DFT results

Q: What does PBEsol give for migration of the Nb_Ta–V_Ta pair in B1 tantalum carbide (path: the lowest for long-range travel) (remark: a rival form or path lies close; not checked against measurements)?
A: The Em(ΔV/V0 = -1.5%, hydrostatic strain) is 5.811 eV, the Em(ΔV/V0 = +1.5%, hydrostatic strain) is 5.380 eV, the Em at -2% biaxial (001) in-plane strain, most favourable orientation is 5.698 eV, the Em at +2% biaxial (001) in-plane strain, most favourable orientation is 4.677 eV, the Em under [100] uniaxial stress at -1% strain (most favourable orientation) is 5.486 eV and the Em under [100] uniaxial stress at +1% strain (most favourable orientation) is 5.392 eV.

Q: What does r2SCAN give for migration of the Be_Mg–V_Mg pair in magnesium oxide (path: the lowest for long-range travel, charge -2) (remark: a rival form or path lies close; not checked against measurements)?
A: The Em(ΔV/V0 = -1.5%, hydrostatic strain) is 2.040 eV, the Em(ΔV/V0 = +1.5%, hydrostatic strain) is 1.901 eV, the Em at -2% biaxial (001) in-plane strain, most favourable orientation is 2.038 eV, the Em at +2% biaxial (001) in-plane strain, most favourable orientation is 1.800 eV, the Em under [110] uniaxial stress at -1% strain (most favourable orientation) is 1.956 eV and the Em under [110] uniaxial stress at +1% strain (most favourable orientation) is 1.856 eV.

Task: estimate the r2SCAN result for migration of the gold interstitial in gallium phosphide (path: the lowest for long-range travel, charge +1) (remark: a rival form or path lies close; not checked against measurements).
Answer: Em(ΔV/V0 = -1.5%, hydrostatic strain) 0.504 eV, Em(ΔV/V0 = +1.5%, hydrostatic strain) 0.515 eV, Em at -2% biaxial (001) in-plane strain, most favourable orientation 0.530 eV, Em at +2% biaxial (001) in-plane strain, most favourable orientation 0.526 eV, Em under [110] uniaxial stress at -1% strain (most favourable orientation) 0.493 eV and Em under [110] uniaxial stress at +1% strain (most favourable orientation) 0.492 eV